First-principles data

r2SCAN+rVV10 run on orthorhombic lanthanum nickel phosphide (LaNi5P3) [Cmcm] finished: magnetic moment per atom = 0.0 μB/atom